DFT results

Calculations on a (130) slab of Li2Ag8Pb5Mg5S20 (space group I-4, No. 82) with r²SCAN+rVV10 (remark: perhaps lowered by a distortion) yield a surface energy γ of 0.6 J/m².
Calculations on a (212) slab of Cu2PtGa (space group P4/mmm, No. 123) with r²SCAN+rVV10 yield a surface energy γ of 1.7 J/m².
Calculations on the (001) surface of Y3Ru2In (space group Cmcm) with r²SCAN+rVV10 yield a surface energy γ of 1.5 J/m².
Calculations on the (111) surface of Ni2In2O7 (space group Fd-3m) (no spin) with r²SCAN (remark: may be polar) yield a surface energy γ of 1.8 J/m².
Calculations on a (130) slab of BiHf5Si5BO24 (space group Imm2, No. 44) with r²SCAN+rVV10 yield a surface energy γ of 1.5 J/m².
With r²SCAN, we obtain for the (112) surface of Sr2CdS2F2 (space group P42/nmc) a surface energy γ of 0.7 J/m².
Calculations on a (10-17) slab of YZnAsS (space group R3m, No. 160) with r²SCAN+rVV10 (remark: may be polar) yield a surface energy γ of 1.0 J/m².
With r²SCAN, we obtain for a (010) slab of ZnO2 (zinc dioxide) (space group Pnnm, No. 58) a surface energy γ of 0.8 J/m².
With r²SCAN, we obtain for a (120) slab of Fe4Ni5Al10 (space group I4/m, No. 87) a surface energy γ of 1.9 J/m².
Calculations on the (201) surface of LiPt5Cu3 (space group Pmmm) with r²SCAN yield a surface energy γ of 1.6 J/m².
With r²SCAN, we obtain for a (0001) slab of Ti2Mo2GaC3 (space group P63/mmc, No. 194) a surface energy γ of 2.4 J/m².
Calculations on a (113) slab of Sc5Ti2Al13 (space group P4/mmm, No. 123) with r²SCAN yield a surface energy γ of 1.4 J/m².